Computed values

Q: What does r2SCAN give for Cl on O's site in rutile SnO2 (P42/mnm)?
A: The Bader charge of the Cl atom (defect charge +1) is -0.60 e.

Q: What does r2SCAN give for a Cl interstitial defect (Cl_i) in Y3Al5O12 garnet (remark: this charge state isn't settled)?
A: The Bader charge of the Cl atom (defect charge +3) is 0.03 e and the Bader charge of the Cl atom (defect charge +1) is 0.05 e.

Q: What does r2SCAN give for Cl on O's site in hexagonal La2O3 (P-3m1) (on the 1a site with 6 La + 6 O neighbours at a mean 2.94 Å)?
A: The Bader charge of the Cl atom (defect charge +1) is -0.77 e.

Q: What does r²SCAN+rVV10 give for interstitial Cl in 1T-HfS2 (P-3m1) (remark: the guest may have taken a host atom's site)?
A: The Bader charge of the Cl atom (defect charge +1) is -0.68 e.

Task: estimate the r2SCAN result for a Cl interstitial defect (Cl_i) in gallium(III) nitride.
Answer: Bader charge of the Cl atom (defect charge +1) -0.17 e and Bader charge of the Cl atom (defect charge -1) -0.74 e

Task: estimate the r2SCAN result for Cl at the As position (Cl_As) in cubic boron monoarsenide (remark: this charge state isn't settled).
Answer: Bader charge of the Cl atom (defect charge 0) -0.69 e

Q: What does r2SCAN give for a Cl interstitial defect (Cl_i) in aluminium nitride?
A: The Bader charge of the Cl atom (defect charge +1) is -0.34 e and the Bader charge of the Cl atom (defect charge -1) is -1.02 e.

Q: What does r2SCAN give for a Cl interstitial defect (Cl_i) in indium(III) nitride?
A: The Bader charge of the Cl atom (defect charge +1) is -0.25 e.

Task: estimate the r2SCAN result for a Cl interstitial defect (Cl_i) in B-tantalum(V) oxide (C2/c, #15).
Answer: Bader charge of the Cl atom (defect charge +1) 0.21 e and Bader charge of the Cl atom (defect charge -1) -0.59 e

Q: What does r2SCAN give for Cl at the O position (Cl_O) in lead zirconate titanate 50/50 (R3m, #160) (Wyckoff position 9b, coordinated by 1 Ti and 1 Zr at 2.05 Å on average)?
A: The Bader charge of the Cl atom (defect charge +1) is -0.72 e.

Q: What does r2SCAN give for interstitial Cl in rutile TiO2 (P42/mnm) (remark: the guest may have taken a host atom's site)?
A: The Bader charge of the Cl atom (defect charge +1) is -0.57 e and the Bader charge of the Cl atom (defect charge -1) is -0.60 e.

Q: What does r2SCAN give for a Cl interstitial defect (Cl_i) in ferroelectric orthorhombic zirconium oxide (remark: the guest may have taken a host atom's site)?
A: The Bader charge of the Cl atom (defect charge +1) is -0.68 e, the Bader charge of the Cl atom (defect charge -1) is -0.69 e and the Bader charge of the Cl atom (defect charge -2) is -0.71 e.

Q: What does r2SCAN give for a Cl interstitial defect (Cl_i) in gallium(III) phosphide?
A: The Bader charge of the Cl atom (defect charge +1) is -0.59 e and the Bader charge of the Cl atom (defect charge -1) is -0.75 e.

Q: What does r2SCAN give for a Cl interstitial defect (Cl_i) in tetraboron carbide (Cm, #8) (remark: this charge state isn't settled)?
A: The Bader charge of the Cl atom (defect charge +1) is -0.96 e, the Bader charge of the Cl atom (defect charge -2) is -0.87 e and the Bader charge of the Cl atom (defect charge -3) is -0.92 e.

Task: estimate the r2SCAN result for a Cl interstitial defect (Cl_i) in zincblende carborundum.
Answer: Bader charge of the Cl atom (defect charge +1) -0.69 e and Bader charge of the Cl atom (defect charge 0) -0.65 e

Task: estimate the r²SCAN+rVV10 result for interstitial Cl in ZnTe (F-43m).
Answer: Bader charge of the Cl atom (defect charge +1) -0.57 e and Bader charge of the Cl atom (defect charge -1) -0.75 e

Task: estimate the r2SCAN result for interstitial Cl in ferroelectric LiNbO3 (R3c) (remark: the guest may have taken a host atom's site).
Answer: Bader charge of the Cl atom (defect charge +3) 1.01 e and Bader charge of the Cl atom (defect charge +1) 0.21 e

Task: estimate the r²SCAN+rVV10 result for a Cl interstitial defect (Cl_i) in indium(III) antimonide.
Answer: Bader charge of the Cl atom (defect charge +1) -0.68 e

Q: What does r²SCAN+rVV10 give for Cl at the Sb position (Cl_Sb) in gallium(III) antimonide (remark: this charge state isn't settled)?
A: The Bader charge of the Cl atom (defect charge +2) is -0.66 e, the Bader charge of the Cl atom (defect charge 0) is -0.70 e and the Bader charge of the Cl atom (defect charge -2) is -0.73 e.

Q: What does r²SCAN+rVV10 give for Cl at the S position (Cl_S) in rhombohedral molybdenum(IV) sulfide (Wyckoff 3a site, 3-fold coordinated by Mo, mean neighbour distance 2.40 Å) (remark: this charge state isn't settled)?
A: The Bader charge of the Cl atom (defect charge -1) is -0.58 e.

Task: estimate the r2SCAN result for Cl on O's site in α-Ga2O3 (R-3c).
Answer: Bader charge of the Cl atom (defect charge +1) -0.63 e

Task: estimate the r2SCAN result for interstitial Cl in CaF2 (Fm-3m).
Answer: Bader charge of the Cl atom (defect charge +1) 0.35 e and Bader charge of the Cl atom (defect charge -1) -0.75 e